{"formula": "H-adsorbed Mo(100) (θ = 15.2 H/nm², initially adsorbate-free surface)", "case": "0.79 nm² slab cell", "xc": "r2SCAN+rVV10", "remark": "from a provisional projection; r2SCAN+rVV10's magnetism here may be an artefact", "⟨ICOHP⟩ of H–Mo bonds, added H bound to 2 Mo [eV]": -2.24, "average covalent bond order ICOBI between H and Mo for newly added H bonded to 2 Mo": 0.36}